Calculated properties

DFT-HSE06 run on BaIn4Ge2 (P42/mnm), Si substituting for Ge, 1 in 8 finished: substitutional energy = 0.47 eV
MACE-MPA-0 (machine-learned potential) run on W (Pm-3n), point defect Ta_{W} (12-fold site), 1-in-32 replacement finished: substitutional energy = -0.04 eV
PET-OMAD-S (machine-learned potential) run on MgLaAg2 (P63/mmc), In substituting for Ag, 1 in 16 finished: substitutional energy = -0.48 eV
DFT-PBEsol run on MnAu7 (C2/m), Mo substituting for Mn, 1 in 4 finished: substitutional energy = 1.41 eV
r2SCAN+D3(BJ) run on ordered AgInS0.5Se1.5 (C2), point defect Cl_{S}, 1-in-4 replacement finished: substitutional energy = 0.65 eV
PET-OMat-S (machine-learned potential) run on zincblende MgSe, point defect Cd_{Mg}, 1-in-27 replacement finished: substitutional energy = 1.26 eV
DFT-HSE06 run on ZrPtIn5 (P4/mmm), point defect Pb_{In} (11-fold site), 1-in-20 replacement finished: substitutional energy = 0.91 eV
PET-OMAD-S (machine-learned potential) run on ordered PtS0.25Se1.75 (P3m1), point defect Sb_{Pt} (site 4 of 4), 1-in-12 replacement (remark: doubtful: it includes the strain energy of another functional's geometry) finished: substitutional energy = 0.65 eV
DFT-HSE06 run on beta-MoGe2, point defect Au_{Mo}, 1-in-16 replacement finished: substitutional energy = 3.13 eV
PET-MAD-S 1.6 (machine-learned potential) run on ordered InAs0.75Sb0.25 (P1), point defect Ge_{Sb}, 1-in-4 replacement finished: substitutional energy = 0.89 eV
DFT-PBEsol run on Sc5ZrRu6 (C2/m), Ti substituting for Sc (site 3 of 3), 1 in 10 finished: substitutional energy = -0.47 eV
DFT (LDA) run on Li5CuO4 (C2/m), Cd substituting for Cu, 1 in 7 (remark: doubtful: it includes the strain energy of another functional's geometry) finished: substitutional energy = 0.92 eV
DFT-PBEsol run on Ca3PdAg2 (P4/mmm), point defect Ni_{Pd}, 1-in-4 replacement finished: substitutional energy = 1.48 eV
MACE-MPA-0 (machine-learned potential) run on MnFeZrSi2 (I-4m2), point defect Ti_{Zr}, 1-in-5 replacement finished: substitutional energy = 0.72 eV
DFT-r2SCAN run on chalcopyrite LiAlTe2, point defect Zn_{Al}, 1-in-10 replacement finished: substitutional energy = 1.46 eV
DFT-r2SCAN run on ordered Ga0.5Al0.5As0.875Sb0.125 (Cm), point defect Si_{Al} (site 4 of 4), 1-in-8 replacement (remark: doubtful) finished: substitutional energy = 2.05 eV
DFT-r2SCAN run on Mg3Sc9O2 (P-3m1), Ni substituting for Mg (site 1 of 2), 1 in 6 finished: substitutional energy = -0.05 eV
DFT-r2SCAN run on Zr2V3Ir (R-3m), point defect Mo_{V}, 1-in-12 replacement finished: substitutional energy = 0.18 eV
DFT-PBEsol run on Hg4Zn3Se2Te5 (Cm), point defect In_{Hg} (site 3 of 4), 1-in-12 replacement finished: substitutional energy = -0.03 eV
DFT-PBEsol run on Ba3Zr2PbO9 (P-3m1), Bi substituting for Zr, 1 in 6 finished: substitutional energy = 8.11 eV
DFT-HSE06 run on Ba3Mg4Zn4 (I-42m), point defect La_{Ba}, 1-in-9 replacement finished: substitutional energy = -0.13 eV
DFT (LDA) run on C-type Sc2O3, point defect Sr_{Sc} (site 1 of 2), 1-in-16 replacement (remark: doubtful: it includes the strain energy of another functional's geometry) finished: substitutional energy = 5.06 eV
DFT (LDA) run on LiNbO3-type ZnTiO3, point defect Sn_{Ti}, 1-in-8 replacement (remark: doubtful: it includes the strain energy of another functional's geometry) finished: substitutional energy = 4.84 eV
r2SCAN+SOC run on NiTi (Pnma), point defect Mo_{Ti}, 1-in-16 replacement (remark: doubtful: it includes the strain energy of another functional's geometry) finished: substitutional energy = 1.20 eV